Computed values

* amorphous Fe$_{36}$Co$_{32}$Ta$_{20}$W$_{12}$ (at.%): r2SCAN (remark: a learned potential made the glass; this method failed its lab check) κ$_L$(300 K) 0.54 W/(m·K)
* amorphous Fe$_{77}$Mo$_{10}$B$_{13}$ (at.%): r2SCAN (remark: a learned potential made the glass; this method failed its lab check) κ$_L$(300 K) 0.89 W/(m·K)
* amorphous Fe57B22Ni14Si7: r2SCAN (remark: a learned potential made the glass; this method failed its lab check) κ$_L$(300 K) 0.87 W/(m·K)
* amorphous Fe69P24B7: r2SCAN (remark: a learned potential made the glass; this method failed its lab check) κ$_L$(300 K) 0.80 W/(m·K)
* amorphous Fe$_{74}$Zr$_{10}$B$_{16}$ (at.%): r2SCAN (remark: a learned potential made the glass; this method failed its lab check) κ$_L$(300 K) 0.83 W/(m·K)
* amorphous Fe$_{65}$Ni$_{11}$B$_{24}$ (at.%): r2SCAN (remark: a learned potential made the glass; this method failed its lab check) κ$_L$(300 K) 0.92 W/(m·K)
* amorphous Fe$_{73}$Cr$_{16}$B$_{11}$ (at.%): r2SCAN (remark: a learned potential made the glass; this method failed its lab check) κ$_L$(300 K) 0.95 W/(m·K)
* amorphous Fe$_{51}$Co$_{23}$B$_{26}$ (at.%): r2SCAN (remark: a learned potential made the glass; this method failed its lab check) κ$_L$(300 K) 0.92 W/(m·K)
* amorphous Fe$_{80}$Si$_6$B$_{14}$ (at.%): r2SCAN (remark: a learned potential made the glass; this method failed its lab check) κ$_L$(300 K) 0.92 W/(m·K)
* amorphous Fe72B16Cr6Si6: r2SCAN (remark: a learned potential made the glass; this method failed its lab check) κ$_L$(300 K) 0.93 W/(m·K)
* amorphous Ni84P16: r2SCAN (remark: a learned potential made the glass; this method failed its lab check) κ$_L$(300 K) 0.97 W/(m·K)
* amorphous Fe$_{69}$Ga$_{19}$P$_{12}$ (at.%): r2SCAN (remark: a learned potential made the glass; some cells are partly ordered; this method failed its lab check) κ$_L$(300 K) 0.83 W/(m·K)